First-principles data

Ag2InGaTe2Se2 [C2] by GW (G0W0 from r²SCAN) → spectral weight of the quasiparticle peak at the VBM 0.74, Z_CBM 0.77
orthorhombic InMnF5 [No. 71] by r²SCAN+U shifted to the HSE06 gap → direct absorption edge (α = 1 μm⁻¹) 5.14 eV, calculated absorption threshold measured from the band-gap energy 1.07 eV, direct absorption edge (α = 10 μm⁻¹) 7.19 eV, direct contribution to the absorption coefficient at 589 nm 0.00 per μm, photovoltaic efficiency limit of a 0.5 μm film from direct optical transitions 0.0 %